Calculated properties

According to DFT-r2SCAN, interstitial He in RuO2 (space group P42/mnm) (most stable site, He next to 6 O and 2 Ru, He taken from He gas) (remark: not checked against measurements; run without spin, though r2SCAN would give the crystal moments) has a solution energy (without zero-point energy) of 2.16 eV and a solution energy (with zero-point energy) of 2.28 eV.

At the DFT-r2SCAN level, an extra Bi atom in amorphous La2O3 (charge +3, Fermi level at mid-gap, mean over cells' lowest sites) (remark: not checked against measurements; a learned potential made the glass; the glass settled further in some cells) shows a solution energy (against bulk Bi) of 0.59 eV and a solution energy (against a free Bi atom) of -1.69 eV.

According to DFT-r2SCAN, Ca_Ir in orthorhombic IrSi (space group Pnma) (remark: not checked against measurements) has a solution energy (against bulk Ca and bulk Ir) of 1.93 eV.

At the HSE06 on r²SCAN geometries level, an added Ca atom in a-SiOCN (11% H) (charge +2, Fermi level at the gap centre, ⟨lowest-energy site⟩ averaged over the simulation cells) (remark: not checked against measurements; the glass is a bond-switching model) shows a solution energy (against a free Ca atom) of -3.25 eV.

According to r²SCAN+rVV10 on r²SCAN geometries, ruthenium interstitial in amorphous Y2O3 (charge +4, Fermi level at the gap centre, ⟨lowest-energy site⟩ averaged over the simulation cells) (remark: not checked against measurements; a learned potential made the glass; the glass settled further in some cells) has a solution energy (against bulk Ru) of 4.08 eV and a solution energy (against a free Ru atom) of -2.59 eV.

According to PBEsol on r²SCAN geometries, Cr_i in tetragonal N2TaTi (space group I41/amd) (atomically ordered alloy) (remark: not checked against measurements) has a solution energy (against bulk Cr) of 6.51 eV.

At the HSE06 on r²SCAN geometries level, an interstitial Ag atom in OSG (SiCOH) with two methyl groups per three Si atoms (q = 0, average of the lowest-energy sites of the cells) (remark: not checked against measurements; the glass is a bond-switching model) shows a solution energy (against a free Ag atom) of 0.09 eV.

According to RPBE on rescaled r²SCAN geometries, interstitial Br in TiAl (space group P4/mmm) (most stable site, Br next to 2 Al and 4 Ti, host Al displaced off the lattice sites, Br taken from HBr with release of H2) (remark: not checked against measurements; run without spin, though r2SCAN would give the crystal moments) has a solution energy (without zero-point energy) of 4.43 eV and a solution energy (with zero-point energy from r2SCAN) of 4.45 eV.

At the PBEsol on r²SCAN geometries level, La_Zr in cubic NZr (space group Fm-3m) (remark: not checked against measurements) shows a solution energy (against bulk La and bulk Zr) of 2.20 eV.

According to rev-vdW-DF2 on r²SCAN+rVV10 geometries, one Ne atom in amorphous-phase La2Si2O7 (most stable site in a single supercell, center 2.39 Å from the nearest unperturbed host atom, shortest guest–host distance d(Ne–O) = 2.57 Å) (remark: not checked against measurements; a learned potential made the glass) has a solution energy (from the free gas, negative if bound) of 0.30 eV.

According to RPBE on r²SCAN geometries, interstitial Co in W2N (space group I41/amd) (remark: not checked against measurements; the host's order may not be its lowest; a lower, disordered structure isn't counted) has a solution energy (against bulk Co) of 3.09 eV.

At the RPBE on r²SCAN geometries level, vanadium substituting for Ru in tetragonal Al3Ru2 (space group I4/mmm) (element-rich limits at μi = μi(pure element) or where a vacancy formation energy reaches zero, other compounds neglected) (remark: not checked against measurements) shows a solution energy (Ru-rich, V from bulk V) of 1.41 eV and a solution energy (Al-rich, V from bulk V) of -0.28 eV.

According to PBEsol on r²SCAN geometries, ruthenium interstitial in amorphous TeO2 (charge +2, Fermi level at the gap centre, ⟨lowest-energy site⟩ averaged over the simulation cells) (remark: not checked against measurements; a learned potential made the glass) has a solution energy (against bulk Ru) of 1.67 eV and a solution energy (against a free Ru atom) of -6.10 eV.

At the DFT-r2SCAN level, F_i in trigonal Al3Ni2 (space group P-3m1) (lowest-energy site, F coordinated by 2 Al, host Ni atoms relaxed off their lattice sites, F supplied by HF releasing H2) (remark: not checked against measurements) shows a solution energy (without zero-point energy) of 0.23 eV and a solution energy (with zero-point energy) of 0.17 eV.

According to r²SCAN+rVV10 on r²SCAN geometries, an extra Ge atom in amorphous Si2N2O (charge +2, Fermi level at mid-gap, mean over cells' lowest sites) (remark: not checked against measurements; a learned potential made the glass; the guest binds to a flaw of the glass in some cells) has a solution energy (against bulk Ge) of 3.07 eV and a solution energy (against a free Ge atom) of -0.99 eV.

At the DFT-r2SCAN level, Ir_Al in cubic AlOs (space group Pm-3m) (element-rich limits at μi = μi(pure element) or where a vacancy formation energy reaches zero, other compounds neglected) (remark: not checked against measurements) shows a solution energy (Os-rich, Ir from bulk Ir) of 1.20 eV and a solution energy (Al-rich, Ir from bulk Ir) of 2.09 eV.

At the PBEsol on r²SCAN geometries level, Ir_i in hexagonal CMo (space group P-6m2) (remark: not checked against measurements; it pushes an atom of C off its site) shows a solution energy (against bulk Ir) of 9.57 eV.

At the HSE06 on r²SCAN geometries level, one extra Mo atom in a BPSG network with three B and two P to every 14 Si (charge +2, Fermi level at the gap centre, ⟨lowest-energy site⟩ averaged over the simulation cells) (remark: not checked against measurements; the glass is a bond-switching model) shows a solution energy (against a free Mo atom) of -2.05 eV.

At the optB86b-vdW on r²SCAN geometries level, Y_Ta in hexagonal NTa (space group P-6m2) (remark: not checked against measurements) shows a solution energy (against bulk Y and bulk Ta) of 1.42 eV.

According to r²SCAN+rVV10 on rescaled r²SCAN geometries, argon trapped by the silicon vacancy in orthorhombic Si2Ti (space group Cmcm) (most stable inequivalent Si site, Ar with 4 Ti + 8 Si neighbours, including the vacancy formation energy, gaseous Ar reference, Si removed to elemental Si) (remark: not checked against measurements) has a solution energy (without zero-point energy) of 6.83 eV and a solution energy (with zero-point energy from r2SCAN) of 6.87 eV.

According to optB86b-vdW on r²SCAN geometries, Ta_Sc in cubic AlSc (space group Pm-3m) (element-rich limits at μi = μi(pure element) or where a vacancy formation energy reaches zero, other compounds neglected) (remark: not checked against measurements) has a solution energy (Sc-rich, Ta from bulk Ta) of 1.44 eV and a solution energy (Al-rich, Ta from bulk Ta) of 0.48 eV.

At the PBEsol on r²SCAN geometries level, Bi on N's site in Nb2N (space group P-31m) (the lowest of the inequivalent sites) (remark: not checked against measurements) shows a solution energy (against bulk Bi and N2) of 10.83 eV.

According to DFT-r2SCAN, interstitial Cu in ZrSi2 (space group Cmcm) (remark: not checked against measurements) has a solution energy (against bulk Cu) of 0.58 eV.

At the DFT-r2SCAN level, an extra Co atom in amorphous Ga2O3 (charge +3, Fermi level at mid-gap, mean over cells' lowest sites) (remark: not checked against measurements; a learned potential made the glass) shows a solution energy (against bulk Co) of -0.79 eV and a solution energy (against a free Co atom) of -5.42 eV.